r2SCAN shifted to the HSE06 gap predicts that orthorhombic K2ZnPb in Cmcm, No. 63 has a calculated offset of the absorption onset above the band gap of 0.35 eV, a direct absorption edge (α = 10 μm⁻¹) of 1.58 eV, a linear absorption coefficient (direct transitions, 589 nm) of 59 per μm and an ideal solar cell efficiency η (thickness L = 0.5 μm, direct absorption) of 10.1 %.